Simulation summary

C26H19N3O6 (space group C2); r²SCAN+rVV10; electron DOS effective mass: 6.3 m_e; electron effective density of states (Nc) at 300 K: 4e+20 cm⁻³; energy offset of the second conduction band from the first: 1.21 eV; valence-band hole effective mass: 2.8 m_e; m*$_{DOS}$,h: 4.1 m_e; effective density of states at the valence band edge at 300 K: 2.1e+20 cm⁻³
SiS$_2$ (space group No. 5); r²SCAN+rVV10; electron DOS effective mass: 2.8 m_e; electron effective density of states (Nc) at 300 K: 1.2e+20 cm⁻³; energy offset of the second conduction band from the first: 0.16 eV; valence-band hole effective mass: 1.7 m_e; m*$_{DOS}$,h: 1.8 m_e; effective density of states at the valence band edge at 300 K: 6.2e+19 cm⁻³
KBiNO$_3$Cl$_3$ (space group No. 14); DFT (r2SCAN); electron DOS effective mass: 5.9 m_e; electron effective density of states (Nc) at 300 K: 3.6e+20 cm⁻³; energy offset of the second conduction band from the first: 0.00 eV; valence-band hole effective mass: 3.8 m_e; m*$_{DOS}$,h: 9.4 m_e; effective density of states at the valence band edge at 300 K: 7.2e+20 cm⁻³
ThNiCsSe$_3$ (space group No. 2); r²SCAN+rVV10; electron DOS effective mass: 7.8 m_e; electron effective density of states (Nc) at 300 K: 5.5e+20 cm⁻³; gap to the next-higher conduction band in the same spin channel: 0.07 eV; valence-band hole effective mass: 8.1 m_e; m*$_{DOS}$,h: 8.9 m_e; effective density of states at the valence band edge at 300 K: 6.7e+20 cm⁻³
RbHg2InS4 (space group I222); r²SCAN+rVV10; electron DOS effective mass: 0.33 m_e; electron effective density of states (Nc) at 300 K: 4.7e+18 cm⁻³; energy offset of the second conduction band from the first: 2.16 eV; valence-band hole effective mass: 2.1 m_e; m*$_{DOS}$,h: 4.0 m_e; effective density of states at the valence band edge at 300 K: 2e+20 cm⁻³
Cu$_3$P$_2$O$_8$ (space group No. 14); DFT (r2SCAN); electron DOS effective mass: 8.2 m_e; electron effective density of states (Nc) at 300 K: 5.9e+20 cm⁻³; gap to the next-higher conduction band in the same spin channel: 0.00 eV; energy of the opposite-spin conduction band minimum above the CBM: 0.25 eV; valence-band hole effective mass: 12 m_e; m*$_{DOS}$,h: 12 m_e
Ca$_6$N$_3$Br$_2$Cl (space group No. 164); DFT (r2SCAN); electron DOS effective mass: 1.5 m_e; electron effective density of states (Nc) at 300 K: 4.4e+19 cm⁻³; energy offset of the second conduction band from the first: 0.11 eV; valence-band hole effective mass: 6.1 m_e; m*$_{DOS}$,h: 21 m_e; effective density of states at the valence band edge at 300 K: 2.4e+21 cm⁻³
Tl$_4$BrCl$_3$ (space group No. 47); r²SCAN+rVV10; electron DOS effective mass: 0.28 m_e; electron effective density of states (Nc) at 300 K: 3.7e+18 cm⁻³; energy offset of the second conduction band from the first: 0.08 eV; valence-band hole effective mass: 0.47 m_e; m*$_{DOS}$,h: 0.51 m_e; effective density of states at the valence band edge at 300 K: 9.1e+18 cm⁻³
RbTlCu2I4 (space group I222); r²SCAN+rVV10; electron DOS effective mass: 6.0 m_e; electron effective density of states (Nc) at 300 K: 3.7e+20 cm⁻³; energy offset of the second conduction band from the first: 0.44 eV; valence-band hole effective mass: 4.6 m_e; m*$_{DOS}$,h: 5.9 m_e; effective density of states at the valence band edge at 300 K: 3.6e+20 cm⁻³
BeCuF$_5$ (space group No. 15); DFT (r2SCAN); electron DOS effective mass: 15 m_e; electron effective density of states (Nc) at 300 K: 1.5e+21 cm⁻³; gap to the next-higher conduction band in the same spin channel: 0.01 eV; valence-band hole effective mass: 7.6 m_e; m*$_{DOS}$,h: 8.7 m_e; effective density of states at the valence band edge at 300 K: 6.4e+20 cm⁻³
C$_{14}$H$_{12}$Br$_2$HgN$_2$O$_4$ (space group No. 15); r²SCAN+rVV10; electron DOS effective mass: 2.2 m_e; electron effective density of states (Nc) at 300 K: 8e+19 cm⁻³; energy offset of the second conduction band from the first: 0.00 eV; valence-band hole effective mass: 5.4 m_e; m*$_{DOS}$,h: 7.1 m_e; effective density of states at the valence band edge at 300 K: 4.8e+20 cm⁻³
WP$_2$O$_7$ (space group No. 205); r²SCAN+U; electron DOS effective mass: 2.9 m_e; electron effective density of states (Nc) at 300 K: 1.3e+20 cm⁻³; gap to the next-higher conduction band in the same spin channel: 0.11 eV; valence-band hole effective mass: 4.8 m_e; m*$_{DOS}$,h: 9.2 m_e; effective density of states at the valence band edge at 300 K: 7.1e+20 cm⁻³
CuAgCl$_4$ (space group No. 15); r²SCAN+rVV10; electron DOS effective mass: 6.8 m_e; electron effective density of states (Nc) at 300 K: 4.5e+20 cm⁻³; gap to the next-higher conduction band in the same spin channel: 0.00 eV; valence-band hole effective mass: 1.8 m_e; m*$_{DOS}$,h: 6.2 m_e; effective density of states at the valence band edge at 300 K: 3.9e+20 cm⁻³
C$_{12}$H$_{26}$N$_2$O$_{10}$ (space group No. 2); r²SCAN+rVV10; electron DOS effective mass: 8.1 m_e; electron effective density of states (Nc) at 300 K: 5.8e+20 cm⁻³; energy offset of the second conduction band from the first: 0.18 eV; m*$_{DOS}$,h: 21 m_e; effective density of states at the valence band edge at 300 K: 2.4e+21 cm⁻³; splitting of the top two valence bands: 0.08 eV
C$_{14}$H$_{10}$Br$_2$CoN$_2$S$_2$ (space group No. 13); r²SCAN+rVV10; electron DOS effective mass: 18 m_e; electron effective density of states (Nc) at 300 K: 1.8e+21 cm⁻³; gap to the next-higher conduction band in the same spin channel: 0.00 eV; m*$_{DOS}$,h: 14 m_e; effective density of states at the valence band edge at 300 K: 1.4e+21 cm⁻³; splitting between the top valence band and the next same-spin band: 0.00 eV
C$_{15}$H$_{14}$F$_3$N$_3$O$_3$ (space group No. 2); r²SCAN+rVV10; electron DOS effective mass: 8.4 m_e; electron effective density of states (Nc) at 300 K: 6.1e+20 cm⁻³; energy offset of the second conduction band from the first: 0.23 eV; valence-band hole effective mass: 31 m_e; m*$_{DOS}$,h: 14 m_e; effective density of states at the valence band edge at 300 K: 1.3e+21 cm⁻³